We ran r2SCAN+rVV10 on C2H5N3O4S2 (#19) and found that its average Bader volume of C is 8.1 Å^3, its average Bader volume of H is 2.7 Å^3, its average Bader volume of O is 16.6 Å^3, its average Bader volume of N is 14.3 Å^3 and its average Bader volume of S is 14.1 Å^3.
When Bi2CuLa (#129) is calculated with r2SCAN+rVV10, the average Bader volume of La is 23.3 Å^3, the average Bader volume of Cu is 16.0 Å^3 and the average Bader volume of Bi is 33.1 Å^3.
When olivine LiMgO4P is calculated with r2SCAN meta-GGA, the average Bader volume of Li is 3.0 Å^3, the average Bader volume of Mg is 4.8 Å^3, the average Bader volume of P is 2.7 Å^3 and the average Bader volume of O is 14.8 Å^3.
We ran r2SCAN+rVV10 on LuMnSe3Tl (#63) and found that its average Bader volume of Tl is 29.9 Å^3, its average Bader volume of Lu is 14.4 Å^3, its average Bader volume of Mn is 13.4 Å^3 and its average Bader volume of Se is 32.8 Å^3.
When Mg4AgSn (C2/c) is calculated with r2SCAN meta-GGA, the average Bader volume of Mg is 9.5 Å^3, the average Bader volume of Ag is 39.9 Å^3 and the average Bader volume of Sn is 54.9 Å^3.
We ran r2SCAN+rVV10 on As3TeY4 (#194) and found that its average Bader volume of Y is 15.9 Å^3, its average Bader volume of As is 33.6 Å^3 and its average Bader volume of Te is 40.1 Å^3.
We ran r2SCAN+rVV10 on CrK6P4 (#186) and found that its average Bader volume of K is 23.1 Å^3, its average Bader volume of Cr is 11.8 Å^3 and its average Bader volume of P is 42.1 Å^3.
We ran r2SCAN+U on CaO6W2 (#12) and found that its average Bader volume of Ca is 12.5 Å^3, its average Bader volume of W is 10.0 Å^3 and its average Bader volume of O is 14.5 Å^3.
We ran r2SCAN+rVV10 on La6PtS3Se2 (#12) and found that its average Bader volume of La is 22.7 Å^3, its average Bader volume of Pt is 34.7 Å^3, its average Bader volume of Se is 32.0 Å^3 and its average Bader volume of S is 28.5 Å^3.
When MgO6Ta2 (#31) is calculated with r2SCAN meta-GGA, the average Bader volume of Mg is 4.8 Å^3, the average Bader volume of Ta is 9.0 Å^3 and the average Bader volume of O is 13.8 Å^3.
We ran r2SCAN+rVV10 on CsCuMnSe3 (#11) and found that its average Bader volume of Cs is 36.2 Å^3, its average Bader volume of Cu is 13.2 Å^3, its average Bader volume of Mn is 10.7 Å^3 and its average Bader volume of Se is 30.2 Å^3.
We ran r2SCAN+U on AgCu2InF8 (I-4) and found that its average Bader volume of Ag is 17.2 Å^3, its average Bader volume of Cu is 11.0 Å^3, its average Bader volume of In is 10.4 Å^3 and its average Bader volume of F is 12.7 Å^3.
We ran r2SCAN+rVV10 on AsKTe3Zn (#11) and found that its average Bader volume of K is 22.5 Å^3, its average Bader volume of Zn is 16.0 Å^3, its average Bader volume of As is 20.4 Å^3 and its average Bader volume of Te is 42.4 Å^3.
When cinnabar-type HgTe is calculated with r2SCAN+rVV10, the average Bader volume of Hg is 27.1 Å^3 and the average Bader volume of Te is 34.6 Å^3.
We ran r2SCAN meta-GGA on CeNa2O4Sr (#10) and found that its average Bader volume of Na is 9.0 Å^3, its average Bader volume of Sr is 16.5 Å^3, its average Bader volume of Ce is 16.2 Å^3 and its average Bader volume of O is 17.6 Å^3.
We ran r2SCAN meta-GGA on Bi14WO24 (P1) and found that its average Bader volume of Bi is 20.5 Å^3, its average Bader volume of W is 12.0 Å^3 and its average Bader volume of O is 15.3 Å^3.
We ran r2SCAN meta-GGA on N2ScTa (#160) and found that its average Bader volume of Sc is 8.5 Å^3, its average Bader volume of Ta is 11.8 Å^3 and its average Bader volume of N is 11.6 Å^3.
We ran r2SCAN+rVV10 on Ba6P3ICl2 (C2/m) and found that its average Bader volume of Ba is 30.0 Å^3, its average Bader volume of P is 43.6 Å^3, its average Bader volume of I is 51.1 Å^3 and its average Bader volume of Cl is 39.4 Å^3.
When AuOScY2 (#123) is calculated with r2SCAN meta-GGA, the average Bader volume of Y is 15.9 Å^3, the average Bader volume of Sc is 12.9 Å^3, the average Bader volume of Au is 39.8 Å^3 and the average Bader volume of O is 12.2 Å^3.
We ran r2SCAN+rVV10 on K2BaSnSb2 (Pmc21) and found that its average Bader volume of K is 24.7 Å^3, its average Bader volume of Ba is 30.6 Å^3, its average Bader volume of Sn is 37.4 Å^3 and its average Bader volume of Sb is 53.8 Å^3.
When F2MgO2 (#12) is calculated with r2SCAN+rVV10, the average Bader volume of Mg is 4.6 Å^3, the average Bader volume of O is 14.8 Å^3 and the average Bader volume of F is 15.5 Å^3.
We ran r2SCAN+rVV10 on K3LuP2 (#72) and found that its average Bader volume of K is 25.5 Å^3, its average Bader volume of Lu is 17.1 Å^3 and its average Bader volume of P is 50.8 Å^3.
When AgAuHfZr (#99) is calculated with r2SCAN meta-GGA, the average Bader volume of Hf is 17.5 Å^3, the average Bader volume of Zr is 17.2 Å^3, the average Bader volume of Ag is 20.0 Å^3 and the average Bader volume of Au is 23.0 Å^3.
We ran r2SCAN meta-GGA on Ga5SbSc6 (#65) and found that its average Bader volume of Sc is 12.7 Å^3, its average Bader volume of Ga is 24.8 Å^3 and its average Bader volume of Sb is 32.1 Å^3.
We ran r2SCAN meta-GGA on Co3Pt12Zn (#123) and found that its average Bader volume of Co is 9.7 Å^3, its average Bader volume of Pt is 16.2 Å^3 and its average Bader volume of Zn is 9.7 Å^3.
We ran r2SCAN meta-GGA on HfN8Sc3Zr4 (#166) and found that its average Bader volume of Sc is 8.8 Å^3, its average Bader volume of Hf is 10.9 Å^3, its average Bader volume of Zr is 11.3 Å^3 and its average Bader volume of N is 13.1 Å^3.
When O13Pb4Ta2Ti2 (#44) is calculated with r2SCAN meta-GGA, the average Bader volume of Pb is 21.1 Å^3, the average Bader volume of Ti is 6.9 Å^3, the average Bader volume of Ta is 8.9 Å^3 and the average Bader volume of O is 13.1 Å^3.
We ran r2SCAN meta-GGA on LiO2Pr (#14) and found that its average Bader volume of Li is 3.0 Å^3, its average Bader volume of Pr is 17.0 Å^3 and its average Bader volume of O is 15.4 Å^3.
We ran r2SCAN+rVV10 on Ag5AsSe4 (#1) and found that its average Bader volume of Ag is 20.0 Å^3, its average Bader volume of As is 21.4 Å^3 and its average Bader volume of Se is 25.3 Å^3.
When InMg4Sn4 (#87) is calculated with r2SCAN meta-GGA, the average Bader volume of Mg is 8.0 Å^3, the average Bader volume of In is 36.8 Å^3 and the average Bader volume of Sn is 37.2 Å^3.
When Ru2Sc (#194) is calculated with r2SCAN meta-GGA, the average Bader volume of Sc is 10.7 Å^3 and the average Bader volume of Ru is 18.8 Å^3.
When Ca3N8ScTa3 (#166) is calculated with r2SCAN meta-GGA, the average Bader volume of Ca is 11.8 Å^3, the average Bader volume of Sc is 8.2 Å^3, the average Bader volume of Ta is 10.0 Å^3 and the average Bader volume of N is 14.8 Å^3.